DFT results

With PET-OMat-S (machine-learned potential), we obtain for TlZnAsSe (space group R3m) a bulk modulus K of 44 GPa.
With PET-OMAD-S (machine-learned potential), we obtain for AgAu2Cu2 (space group C2/m) a bulk modulus K of 147 GPa.
With PET-OMAD-S (machine-learned potential), we obtain for La6In2NO (space group Fm-3m) a bulk modulus K of 65 GPa.
Calculations on VNbSi (space group P4/nmm) with DFT (PBEsol) yield a bulk modulus K of 206 GPa.